Calculated properties

formula	symmetry	system	theory	remark	result
Pt	Fm-3m, #225	H bound to a monovacancy, H coordinated by 3 Pt, vacancy formation energy included, H referenced to gas-phase H2	DFT-r2SCAN	not checked against measurements; run without spin, though r2SCAN would give the crystal moments	solution energy (without zero-point energy) 0.57 eV; solution energy (with zero-point energy) 0.61 eV
the gas-phase dissociative ionization e⁻ + WO2(NH2) → WO(NH2)⁺ + O + 2 e⁻	-	-	B2GP-PLYP-D3(BJ)//ωB97X-D3(BJ)	not checked against measurements; a ground state's spin is unsure	thermochemical threshold energy at 0 K 15.22 eV
isolated neutral Se–Os diatomic system	-	head-on approach along the lowest potential curve found, at the stated c.m. energy	scalar-relativistic LDA	not checked against measurements	distance of closest approach (at 300 eV) 0.913 Å; distance of closest approach (at 1000 eV) 0.678 Å; distance of closest approach (at 3000 eV) 0.502 Å
initially bare α-Al2O3(0001), after adsorbing 2.9 HBr per nm²	-	1.37 nm² cell	rev-vdW-DF2//r²SCAN+rVV10	-	shift of the vacuum level from the unmodified surface (against the potential deep in the slab) 1.84 eV
the gas-phase reaction WOCl4(OH2) → WOCl4 + H2O	-	-	a collision-limit estimate on CCSD(T)//PBE0-D3(BJ)	not checked against measurements	log10 of an upper bound on the high-pressure rate constant in s⁻¹ (200 °C) 10.1; log10 of an upper bound on the high-pressure rate constant in s⁻¹ (300 °C) 11.2; log10 of an upper bound on the high-pressure rate constant in s⁻¹ (400 °C) 11.9
N2H4(ads) on NH-precovered Rh(111) with a NH areal density of 4.0 × 10^14 cm⁻²	-	simulation cell of 1.01 nm² in the surface plane	rev-vdW-DF2	this method missed its lab check on clean surfaces	adsorption energy (negative if bound) -1.21 eV; change in adsorption energy from the clean surface (positive if weaker) 0.35 eV
elementary step SiClF3* + * → SiClF2* + F* on tetragonal WSi2(112) with Si termination	-	-	RPBE//rev-vdW-DF2	the reactant is unbound in this method, so this means little	activation barrier from the adsorbed reactant 0.90 eV
adlayer of CH2CHCH2 on the Si-terminated (011) surface of MnP-type RhSi (lattice parameters b < a < c)	-	simulation cell of 1.58 nm² in the surface plane	RPBE//rev-vdW-DF2	not checked against measurements; a forced packing, past saturation	mean formation energy per adsorbate (8.2 per nm², against CH4(g) and H2(g)) 4.82 eV
copper (111) surface, bare before adsorption, with 6.1 × 10¹⁴ Br atoms/cm² adsorbed	-	lateral cell area of 0.66 nm²	r²SCAN+rVV10	this method missed its lab check on level shifts	work function 5.12 eV; change in work function from the unmodified surface 0.17 eV
an isolated pair of neutral Be and Hg atoms	-	lowest electronic state found, spin-unrestricted	scalar-relativistic r²SCAN	-	expectation value of S² (0.15 Å apart) 2.01; expectation value of S² (0.2 Å apart) 2.01; expectation value of S² (0.25 Å apart) 2.01; expectation value of S² (0.3 Å apart) 2.01; expectation value of S² (0.35 Å apart) 2.01; expectation value of S² (0.4 Å apart) 2.01
clean TiN(100)	-	reaction phenol → C6H5O* + H* (by C-H scission, with the H going to the surface's N), 1.16 nm² supercell, gas pressure 10 Pa	transition-state theory on optB88-vdW//r²SCAN+rVV10	r2SCAN+rVV10 missed its lab check on sticking probabilities; the product can fall back, so it assumes a further step that takes 1 s; with estimated vibrations	log10 of the net rate per site in s⁻¹, ignoring competing reactions (150 °C) -15.2; log10 of the net rate per site in s⁻¹, ignoring competing reactions (250 °C) -14.9; log10 of the net rate per site in s⁻¹, ignoring competing reactions (350 °C) -14.7; log10 of the net rate per site in s⁻¹, ignoring competing reactions (450 °C) -14.5
diamond (100) surface, initially bare with (2×1) symmetric dimers, with 23.7 × 10¹⁴ O atoms/cm² adsorbed	-	lateral cell area of 1.01 nm²	RPBE//r²SCAN+rVV10	a rebuilt layer, which a real surface needn't reach; r2SCAN+rVV10 missed its lab check on level shifts; r2SCAN+rVV10's magnetism here may be an artefact	shift of the vacuum level from the unmodified surface (against the potential deep in the slab) 3.13 eV